First-principles data

osmium monosilicide in Pm-3m, No. 221, at stoichiometry by RPBE + transition-state theory with r2SCAN vibrations (remark: the same calculation in r2SCAN missed its lab check on diffusion in compounds; a lower path may exist) => Arrhenius activation energy of the Os net-transport diffusion coefficient (not the tracer one) at 300 °C 4.41 eV, log₁₀ of the Os diffusivity for net mass transport (not the tracer diffusivity) in cm²/s at 100 °C -60.3, log₁₀ of the Os diffusivity for net mass transport (not the tracer diffusivity) in cm²/s at 300 °C -39.5, log₁₀ of the Os diffusivity for net mass transport (not the tracer diffusivity) in cm²/s at 400 °C -33.7